Calculated properties

DFT (r2SCAN) gives tetragonal Rh₂VGe (space group I4/mmm) a mass density of 10.02 g/cm3, an E_coh of 5.39 eV atom⁻¹ and an electronic DOS g(EF) of 0.757 per eV per atom. DFT (r2SCAN) gives monoclinic SrNiZn (space group C2/m) a ΔEf of -0.14 eV atom⁻¹. DFT (r2SCAN) gives tetragonal CaCdSiS₄ (space group I4̄) a volume per atom of 26.8 Å³/atom. r2SCANh predicts that tetragonal Ra₂TiPoO₆ (space group P4mm) has a volume per atom of 15.8 Å³/atom.